According to PET-OMat-S (machine-learned potential), Rb2NiH4 (1 0 0) (I4/mmm) (14.6 Å slab) has a surface energy of 0.2 J/m2.

According to HSE06, Ta2Nb2CN (11-20) (P3m1) (9.3 Å slab) (remark: doubtful: it includes the strain energy of another functional's geometry) has a surface energy of 3.3 J/m2.

According to PBEsol, Co2AgCu (1 0 0) (I4/mmm) (8.9 Å slab) has a surface energy of 1.8 J/m2.

At the LDA (VWN) level, AuCu3-type UAl3 (1 1 1) (4.9 Å slab) (remark: not the ground state; doubtful: it includes the strain energy of another functional's geometry) shows a surface energy of 1.7 J/m2.

At the r2SCAN+rVV10 level, Y2TeS (11-20) (R3m) (9.9 Å slab) shows a surface energy of 1.2 J/m2.

According to HISS, BaAgSi (1 0 0) (Immm) (8.9 Å slab) (remark: doubtful: it includes the strain energy of another functional's geometry) has a surface energy of 0.7 J/m2.

At the MACE-MPA-0 (machine-learned potential) level, Ca2Sc2Sb2P (1 0 0) (I4/mmm) (7.2 Å slab) shows a surface energy of 0.7 J/m2.

According to SOGGA, SrPtIn (10-10) (P-62m) (6.6 Å slab) (remark: doubtful: it includes the strain energy of another functional's geometry) has a surface energy of 0.9 J/m2.

According to WC, Sc4Co2Au (0001) (R-3m) (14.2 Å slab) (remark: doubtful: it includes the strain energy of another functional's geometry) has a surface energy of 1.3 J/m2.

At the LDA level, the (11-20) surface of LiTl2GaF6 (P-3m1) (5.9 Å film) (remark: doubtful: it includes the strain energy of another functional's geometry) shows a surface energy of 0.2 J/m2.

According to LDA, Al2BAs3 (0 1 0) (Imm2) (17.1 Å slab) (remark: doubtful: it includes the strain energy of another functional's geometry) has a surface energy of 1.2 J/m2.

According to r2SCAN+rVV10, HfTiNi2 (1 0 0) (P21/m) (14.2 Å slab) has a surface energy of 2.1 J/m2.

According to HISS, InSn3 (1 0 0) (I4/mmm) (9.3 Å slab) (remark: doubtful: it includes the strain energy of another functional's geometry) has a surface energy of 0.3 J/m2.

According to MACE-MPA-0 (machine-learned potential), VSn2 (1 0 1) (I4/mcm) (10.3 Å slab) has a surface energy of 0.9 J/m2.

According to OFR2, Ca8PtIn2 (0 0 1) (C2/m) (20.2 Å slab) (remark: doubtful: it includes the strain energy of another functional's geometry) has a surface energy of 0.7 J/m2.

According to r²SCAN, the (100) surface of KCO2H (Cmcm) (11.7 Å film) has a surface energy of 0.3 J/m2.

According to HSEsol, Ag3InSn2 (0 1 0) (Cmcm) (12.8 Å slab) (remark: doubtful: it includes the strain energy of another functional's geometry) has a surface energy of 0.9 J/m2.

According to PET-OMat-S (machine-learned potential), CrMnSb2O8 (0 1 0) (Cmmm) (9.9 Å slab) (remark: not the ground state) has a surface energy of 0.5 J/m2.

According to PET-MAD-S 1.6 (machine-learned potential), Ir8Pd (0 0 1) (I4/mmm) (3.8 Å slab) has a surface energy of 2.8 J/m2.

At the BEEF-vdW level, YZrZn2 (1 1 0) (Fm-3m) (7.2 Å slab) (remark: doubtful: it includes the strain energy of another functional's geometry) shows a surface energy of 1.3 J/m2.

At the MACE-MPA-0 (machine-learned potential) level, Ba2AuO4 (0 0 1) (I4/mmm) (12.9 Å slab) shows a surface energy of 0.5 J/m2.

At the PET-OMat-S (machine-learned potential) level, RbScTe2 (11-20) (R-3m) (4.3 Å slab) shows a surface energy of 0.2 J/m2.

According to PBEsol, BaRhCu2 (11-20) (R3m) (8.6 Å slab) has a surface energy of 1.1 J/m2.

According to LDA, CdHg2STe2 (1 0 0) (Cmc21) (13.3 Å slab) (remark: doubtful: it includes the strain energy of another functional's geometry) has a surface energy of 0.2 J/m2.

According to LDA, La3CoAl3Sn2 (10-10) (P-62m) (19.2 Å slab) (remark: doubtful: it includes the strain energy of another functional's geometry) has a surface energy of 1.0 J/m2.

At the PBEsol level, AgInSe2 (11-20) (R-3m) (7.9 Å slab) shows a surface energy of 0.5 J/m2.

At the PBEsol level, PdCu5 (1 0 0) (Cmmm) (7.3 Å slab) shows a surface energy of 1.8 J/m2.

According to r²SCAN, BaAu2AgGa (1 0 0) (I-4m2) (8.9 Å slab) has a surface energy of 0.8 J/m2.

According to HISS, ZrSb (0 1 0) (Cmcm) (15.6 Å slab) (remark: doubtful: it includes the strain energy of another functional's geometry) has a surface energy of 1.0 J/m2.

At the HISS level, Sr2Ag2Ga (1 0 0) (C2/c) (15.0 Å slab) (remark: doubtful: it includes the strain energy of another functional's geometry) shows a surface energy of 0.5 J/m2.

At the r2SCAN+D3(BJ)-ATM level, the (100) surface of In3Al2Sb5 (Imm2) (9.0 Å film) shows a surface energy of 0.6 J/m2.

According to r²SCAN, MnGaAl2 (1 0 0) (I4/mmm) (3.7 Å slab) (remark: doubtful: the cell's symmetry or starting geometry may have kept it from a lower structure) has a surface energy of 1.5 J/m2.